Calculated properties

Formula & System & Method & Remark & Result \\
\hline
a free-standing (001) film of 8 cation layers cut from polar orthorhombic (Pca21) ZrO2 & polar axis c, with 2 H2O taken up on each face and 1 × (H⁺ taken off on the positive face and H⁺ added on the negative face) per 27 Å² cell & HSE06 on r2SCAN+rVV10 geometries & not checked against measurements; sensitive to the arrangement of H; the k-mesh can miss a band edge & IP of the P+ surface 6.79 eV; ionization potential of the negatively polarized surface 5.97 eV; electron affinity of the positive polar surface 1.59 eV; χ (P⁻ surface) 0.77 eV; theoretical bandgap (counting any surface states) 5.20 eV \\
vacuum-separated HfO$_2$ (101) slab containing 5 cation planes and constructed from the tetragonal structure (space group P42/nmc) & indexing cell 3.6 Å × 3.6 Å × 5.2 Å, H$_2$O uptake of 6 per 45 Å² per side & one-shot HSE06 on r2SCAN+rVV10 orbitals and geometries & this method missed its lab check; some molecules are loosely bound and turn easily; sensitive to the arrangement of H; the k-mesh can miss a band edge & ionization energy from the bulk VBM averaged over both surfaces 6.35 eV \\
slab model of the orthorhombic Pbcn Hf$_{0.5}$Zr$_{0.5}$O$_2$ (011) surface (free-standing, 3 cation layers) & indices in the a, b, c = 4.9, 5.7, 5.2 Å setting, Hf/Zr alternating plane by plane, adsorbate-free & HSE06 on r2SCAN+rVV10 geometries & not checked against measurements; it may have no barrier to the lower form; only metastable; the k-mesh can miss a band edge & ionization energy of the surface with the higher vacuum level 7.76 eV; E$_{vac}$ − E$_{VBM}$ at the surface with the lower E$_{vac}$ 7.31 eV; E$_{vac}$ − E$_{CBM}$ at the surface with the higher vacuum level 2.93 eV; EA (lower-vacuum-level face) 2.48 eV; theoretical bandgap (counting any surface states) 4.83 eV \\
a free-standing (10-10) film of 6 cation layers cut from wurtzite (P63mc) AlN & bare & r2SCAN+rVV10 & not checked against measurements; the k-mesh can miss a band edge & ionization energy averaged over both surfaces 5.84 eV; E$_{vac}$ − E$_{CBM}$ averaged over both faces 2.64 eV; theoretical bandgap (counting any surface states) 3.21 eV \\
unsupported (100) nanosheet of 8 cation layers taken from cubic rock-salt MgO (Fm-3m) & clean film held at -2% biaxial lattice strain & HSE06 on r2SCAN+rVV10 geometries & this method missed its lab check; the k-mesh can miss a band edge & ionization energy from the bulk VBM averaged over both surfaces 6.00 eV \\
freestanding anatase (I41/amd) TiO$_2$ (112) slab with 6 cation layers & 1 O adsorbed as peroxide per 29 Å² cell on each surface & r2SCAN+rVV10 & the same calculation in HSE06 missed its lab check; the k-mesh can miss a band edge & ionization energy from the bulk VBM averaged over both surfaces 8.25 eV \\
a free-standing (001) film of 6 cation layers cut from rutile (P42/mnm) GeO2 & bare & HSE06 on r2SCAN+rVV10 geometries & not checked against measurements; the k-mesh can miss a band edge & ionization energy averaged over both surfaces 8.21 eV; E$_{vac}$ − E$_{CBM}$ averaged over both faces 5.64 eV; theoretical bandgap (counting any surface states) 2.57 eV \\